Crystal & System & measured & Method & Lowest photon energy hν with α ≥ 10 μm⁻¹ [eV] & Spectral reflectance at 589 nm [%] & Refractive index at a wavelength of 589 nm & Extinction coefficient at 589 nm & Refractive index at a wavelength of 193 nm & Extinction coefficient at 193 nm \\
\hline
cubic strontium titanate & [001]–[110] shear strain: +3% & unstrained SrTiO3 (cubic perovskite, Pm-3m): refractive index 2.38 (at 633 nm, 298 K) & DFT-HSE06 & 4.120 & 14.44 & 2.226 & 0.000 & 2.149 & 1.533 \\